Calculated properties

Ag₁₅Au₂Ir₁₅S₃₂ (#12) by r2SCANh -> formation energy per atom -0.42 eV per atom
NaAc₂O₂ (#139) by r2SCAN+rVV10 -> formation energy per atom -2.41 eV per atom